Q: What does r²SCAN+rVV10 and r²SCAN give for silicon ditelluride (I4̄2d)?
A: The strongest Raman line is 132 cm-1, the strongest Raman line percent of area is 56, the strongest Raman line efficiency is 11000 ×10⁻⁹ per cm per sr, the total Raman efficiency is 19000 ×10⁻⁹ per cm per sr and the mean electronic permittivity is 8.14.

Q: What does r²SCAN+rVV10 and r²SCAN give for struvite-type TlMgAsO₄·6H₂O?
A: The strongest Raman line is 3251 cm-1, the strongest Raman line percent of area is 19, the strongest Raman line efficiency is 81 ×10⁻⁹ per cm per sr, the total Raman efficiency is 430 ×10⁻⁹ per cm per sr and the mean electronic permittivity is 2.63.

Q: What does r²SCAN+U and r²SCAN give for 2H-AgCoO2 (P63/mmc)?
A: The strongest Raman line is 658 cm-1, the strongest Raman line percent of area is 52, the strongest Raman line efficiency is 1600 ×10⁻⁹ per cm per sr, the total Raman efficiency is 3100 ×10⁻⁹ per cm per sr and the mean electronic permittivity is 8.46.

Task: estimate the r²SCAN+rVV10 and r²SCAN result for BaCaMgPSb (Cmc2₁).
Answer: strongest Raman line 292 cm-1, strongest Raman line percent of area 23, strongest Raman line efficiency 930 ×10⁻⁹ per cm per sr, total Raman efficiency 4100 ×10⁻⁹ per cm per sr and mean electronic permittivity 8.25

Q: What does r²SCAN give for L21 Cu₂InZr?
A: The strongest Raman line is 132 cm-1.

Q: What does r²SCAN give for BaHfO₉Si₃ (P6̄c2)?
A: The strongest Raman line is 572 cm-1, the strongest Raman line percent of area is 13, the strongest Raman line efficiency is 14 ×10⁻⁹ per cm per sr, the total Raman efficiency is 110 ×10⁻⁹ per cm per sr and the mean electronic permittivity is 2.82.

Q: What does r²SCAN+rVV10 and r²SCAN give for BiHO₆Se₂ (Cc)?
A: The strongest Raman line is 841 cm-1, the strongest Raman line percent of area is 9, the strongest Raman line efficiency is 100 ×10⁻⁹ per cm per sr, the total Raman efficiency is 1200 ×10⁻⁹ per cm per sr and the mean electronic permittivity is 3.78.

Q: What does r²SCAN give for YScSi2O7 (C2)?
A: The strongest Raman line is 429 cm-1, the strongest Raman line percent of area is 12, the strongest Raman line efficiency is 15 ×10⁻⁹ per cm per sr, the total Raman efficiency is 120 ×10⁻⁹ per cm per sr and the mean electronic permittivity is 3.22.

Task: estimate the r²SCAN+rVV10 and r²SCAN result for Al2Se3 (Cc).
Answer: strongest Raman line 158 cm-1, strongest Raman line percent of area 42, strongest Raman line efficiency 1100 ×10⁻⁹ per cm per sr, total Raman efficiency 2500 ×10⁻⁹ per cm per sr and mean electronic permittivity 5.50

Q: What does r²SCAN+rVV10 and r²SCAN give for Ga2S3 (Cm)?
A: The strongest Raman line is 252 cm-1, the strongest Raman line percent of area is 22, the strongest Raman line efficiency is 540 ×10⁻⁹ per cm per sr, the total Raman efficiency is 2400 ×10⁻⁹ per cm per sr and the mean electronic permittivity is 4.93.
When Ga2S3 (γ, F-43m) is measured, the electronic permittivity is 5.8 (298 K, infrared reflectivity).

Task: estimate the r²SCAN result for MgN₂Ti (Pnma).
Answer: strongest Raman line 657 cm-1, strongest Raman line percent of area 43, strongest Raman line efficiency 2900 ×10⁻⁹ per cm per sr, total Raman efficiency 6700 ×10⁻⁹ per cm per sr and mean electronic permittivity 7.53

Q: What does r²SCAN give for F₄HgRb₂ (I4/mmm)?
A: The strongest Raman line is 335 cm-1, the strongest Raman line percent of area is 89, the strongest Raman line efficiency is 94 ×10⁻⁹ per cm per sr, the total Raman efficiency is 110 ×10⁻⁹ per cm per sr and the mean electronic permittivity is 2.37.

Q: What does r²SCAN give for BCu₂InSe₄ (I4̄)?
A: The strongest Raman line is 191 cm-1, the strongest Raman line percent of area is 47, the strongest Raman line efficiency is 8900 ×10⁻⁹ per cm per sr, the total Raman efficiency is 19000 ×10⁻⁹ per cm per sr and the mean electronic permittivity is 9.33.

Q: What does r²SCAN+rVV10 and r²SCAN give for Al₂MgSe₄ (I4̄2m)?
A: The strongest Raman line is 137 cm-1, the strongest Raman line percent of area is 65, the strongest Raman line efficiency is 920 ×10⁻⁹ per cm per sr, the total Raman efficiency is 1400 ×10⁻⁹ per cm per sr and the mean electronic permittivity is 5.01.

Q: What does r²SCAN give for IrSiS (P21)?
A: The strongest Raman line is 416 cm-1, the strongest Raman line percent of area is 23, the strongest Raman line efficiency is 3500 ×10⁻⁹ per cm per sr, the total Raman efficiency is 15000 ×10⁻⁹ per cm per sr and the mean electronic permittivity is 14.08.

Task: estimate the r²SCAN+rVV10 and r²SCAN result for SeTe (P1).
Answer: strongest Raman line 165 cm-1, strongest Raman line percent of area 25, strongest Raman line efficiency 220000 ×10⁻⁹ per cm per sr, total Raman efficiency 870000 ×10⁻⁹ per cm per sr and mean electronic permittivity 18.39